Computed values

## RuSn8 (P-62m)
DFT-r2SCAN results
crystallographic density D_x: 7.588 g/cm^3
mean nearest-neighbour distance: 2.871 Å
lattice parameter along the a axis: 7.945 Å
lattice parameter c: 4.206 Å
avg. NN distance at the Ru site (9 neighbors): 2.806 Å

## gray arsenic, +2% uniaxial strain along [1-100], other dimensions held
r2SCAN+D3(BJ) results
lowest optical phonon frequency at Γ (imaginary shown as negative): 177.6 1/cm

## Ge2Si7Sn5 (R3m), at 2 GPa
MACE-MPA-0 (machine-learned potential) results
volume: 25.1 Å^3/atom

## F6NO2V (Cmmm), at 2 GPa
HSE06+D3 results
theoretical VBM–CBM gap: 5.10 eV

## SSe9Ti5 (P3m1)
rVV10 results
compression modulus: 39 GPa

## Ga2Hf3 (P4/mbm), +2% biaxial strain in the (001) plane
DFT-HSE06 results
remark: doubtful
strain energy: 0.775 meV per atom

## NaRb3S2 (P-4m2)
HLE16 results
relative permittivity ε_r (electronic contribution, averaged over directions): 2.585
zero-frequency electronic refractive index (directional average): 1.608

## CoCu2Sn4 (C2/m)
DFT-PBEsol results
density of electronic states g(E) within roughly 0.2 eV on either side of the Fermi level: 0.365 states/eV per atom
modulus of rigidity (Hill average): 48.93 GPa
isotropic Young's modulus in the Voigt–Reuss–Hill (VRH) scheme: 126.0 GPa
isotropic Poisson ratio (VRH): 0.288
polycrystalline longitudinal sound velocity: 4.380 km s⁻¹
transverse elastic wave velocity in the polycrystal: 2.391 km s⁻¹

## borazine (BH2N), at 1 GPa
r2SCAN+D3(BJ) results
volume strain ε_V: -7.658 %

## GeIn3Mg4 (P4/mmm)
AM05 results
ΔH_f: -0.12 eV/atom

## Ti3ZrC3 (Cmcm)
MACE-MPA-0 (machine-learned potential) results
remark: without LO-TO splitting
highest optical phonon frequency at Γ: 631 1/cm

## As2CaCu2Mg (P-3m1)
optPBE-vdW results
ΔH_f: -0.60 eV/atom

## Mg2N3P (Cmc21), -1.2% uniaxial strain along [010]
PET-OMAD-S (machine-learned potential) results
strain energy: 0.904 meV per atom
uniaxial stress (+ tensile, − compressive): -2.038 GPa

## C4MoSiW2 (P3m1), -3% biaxial strain in the (0001) plane, other dimensions held
HISS results
density of electronic states g(E) within roughly 0.4 eV on either side of the Fermi level: 0.341 states/eV per atom

## Al2GaZr (P4/mmm)
DFT-HSE06 results
theoretical VBM–CBM gap: 0.00 eV

## AuGe3Sr (I4mm)
DFT-PBEsol results
remark: without LO-TO splitting
highest optical phonon frequency at Γ: 220 1/cm